First-principles data

When a pair made of a substitutional La impurity at the Al site and a substitutional Si impurity at the Al site (LaAl–SiAl) in alpha-Al2O3 (charge 0, spin 1/2, about C1 symmetry, nucleus: O with 1 Si at 1.71 Å, 2 Al at 1.83 to 1.93 Å and 1 La at 2.55 Å, 1.71 Å from the atom with the most spin) is calculated with PBEsol on HSE06 geometries (remark: this charge is never the stable one), the isotropic ¹⁷O hyperfine constant A_iso is -118 MHz, the anisotropic part b of the ¹⁷O hyperfine interaction (A∥ = a_iso + 2b) is -11.6 MHz and the Voronoi atomic spin population ρ is 0.082 electrons.
We ran r²SCAN on HSE06 geometries on a pair made of a substitutional W impurity at the Hf site and the H interstitial (W(Hf)–H(i)) in monoclinic HfO2 (No. 14) (charge +1, spin 1, about C1 symmetry, nucleus: O with 1 H at 0.98 Å, 1 W at 2.15 Å and 2 Hf at 2.20 to 2.25 Å, 2.15 Å from the atom with the most spin) (remark: in a test radical the isotropic part was over 25% off the all-electron value) and found that its isotropic ¹⁷O hyperfine constant A_iso is 0.20 MHz and its anisotropic part b of the ¹⁷O hyperfine interaction (A∥ = a_iso + 2b) is 0.79 MHz.
We ran HSE on Y on Zr's site in monoclinic ZrO2 (P21/c) (charge +1, spin 1, about C1 symmetry, nucleus: O with 3 Zr at 2.07 to 2.17 Å, 2.66 Å from the atom with the most spin) (remark: a lower, rearranged state exists) and found that its isotropic ¹⁷O hyperfine constant A_iso is -4.79 MHz, its anisotropic part b of the ¹⁷O hyperfine interaction (A∥ = a_iso + 2b) is -5.00 MHz, its eQV_zz/h at the ¹⁷O nucleus is 0.84 MHz, its asymmetry of the EFG tensor is 0.85, its Voronoi atomic spin population ρ is 0.057 electrons and its s-orbital spin population in the atom's PAW sphere is 0.002 electrons.